Calculated properties

orthorhombic chromium manganese arsenide CrMnAs2 (Pmn2_1); HSEsol (remark: doubtful: it relaxed to a cell whose proportions differ from the given one's by over 8%); magnetic moment per atom: 1.75 Bohr magnetons per atom
monoclinic CoGeO2 (Cm); r²SCAN+rVV10 (remark: not the ground state); magnetic moment per atom: 0.00 Bohr magnetons per atom
monoclinic intermetallic MnPt10 (C2/m); r2SCAN meta-GGA; magnetic moment per atom: 0.48 Bohr magnetons per atom
tetragonal USbBi (P4/nmm), biaxially strained by +3.6% in the (001) plane; DFT-LDA; magnetic moment per atom: 0.00 Bohr magnetons per atom
Fe3Al (Fm-3m), -0.75% uniaxial strain along [110]; PBEsol+SOC; magnetic moment per atom: 1.44 Bohr magnetons per atom [expt.: unstrained Fe3Al (Fm-3m): saturation moment per atom 1.3 μB]
rhombohedral hafnium titanium chromium nitride HfTi2Cr2N5 (R-3m); r2SCAN meta-GGA (remark: not the ground state); magnetic moment per atom: 0.50 Bohr magnetons per atom
rhombohedral gadolinium platinum aluminum germanide GdPtAl4Ge2 (R-3m); GGA-PBEsol; magnetic moment per atom: 0.87 Bohr magnetons per atom
tetragonal calcium manganese oxide CaMnO2 (P4/mmm), at the lattice parameters of CaFeO2; TPSS; magnetic moment per atom: 0.83 Bohr magnetons per atom
cubic manganese aluminum (MnAl) (Pm-3m), parallel spins; HSE06 hybrid DFT; magnetic moment per atom: 1.69 Bohr magnetons per atom
YFe3Ni2 (P6/mmm); PBEsol+SOC; magnetic moment per atom: 1.20 Bohr magnetons per atom
tetragonal vanadium manganese silicide VMn2Si (P4/mmm); DFT-LDA; magnetic moment per atom: 0.12 Bohr magnetons per atom
orthorhombic intermetallic La3LuCo4Sn2 (Amm2), P = 1.5 GPa; GGA-PBEsol; magnetic moment per atom: 0.11 Bohr magnetons per atom
rhombohedral gold nickel fluoride AuNiF6 (R-3); MS0; magnetic moment per atom: 0.12 Bohr magnetons per atom
chromium bismuth sulfide CrBiS4, freestanding sheet; rev-vdW-DF2; magnetic moment per atom: 0.34 Bohr magnetons per atom
tetragonal intermetallic Co2Pt3Ni2 (I4mm), under uniaxial strain of -1.2% in the [110] direction; r2SCAN meta-GGA; magnetic moment per atom: 0.93 Bohr magnetons per atom
CrSeBr (C2/m); DFT-LDA; magnetic moment per atom: 1.00 Bohr magnetons per atom
RbLi2CrO4 (I-42m), spins alternating (110) planes; r2SCAN meta-GGA; magnetic moment per atom: 0.00 Bohr magnetons per atom
tetragonal rubidium manganese oxide Rb3MnO4 (I-42m); HSE06 hybrid DFT; magnetic moment per atom: 0.25 Bohr magnetons per atom
orthorhombic calcium copper oxide CaCu3O4 (Cmmm), under uniaxial strain of -0.5% in the [010] direction; r2SCAN meta-GGA; magnetic moment per atom: 0.12 Bohr magnetons per atom
tetragonal copper oxide Cu4O3 (I4_1/amd), (110) biaxial strain, ε∥ = -2.4%, ε⊥ = 0; r2SCAN meta-GGA; magnetic moment per atom: 0.28 Bohr magnetons per atom
trigonal Mn6CO2 (P-31m), P = 10 GPa; HSE06 hybrid DFT; magnetic moment per atom: 2.89 Bohr magnetons per atom
hexagonal intermetallic IrCo5 (P-62m), applied [1-100]–[0001] shear of +3.6%; LDA (VWN); magnetic moment per atom: 1.23 Bohr magnetons per atom
tetragonal intermetallic Fe5Ga2Pb (I4/mmm); GGA-PBEsol; magnetic moment per atom: 1.21 Bohr magnetons per atom
orthorhombic ordered MnAl1.5Ga1.5 (C222); GGA-PBEsol; magnetic moment per atom: 0.46 Bohr magnetons per atom